| crystal | system | theory | remark | electric quadrupole coupling constant C_Q of the O-17 nucleus [MHz] |
|---|---|---|---|---|
| a-InGaZnO4 (cooling rate 270 K/ps) | O atom (bonded to 1 In, 1 Ga and 1 Zn; 2.72 Å from the defect) at interstitial H (charge -1; as a hydroxyl; nearest metals Zn at 2.3 Å, In at 2.5 Å, In at 2.6 Å, In at 2.7 Å and In at 2.9 Å) | HSE06 on r²SCAN geometries | such values missed their lab check; a learned potential made the glass; metals trap two of the electrons, and in HSE06 such forms are almost never as stable as charge +1 | 4.24 |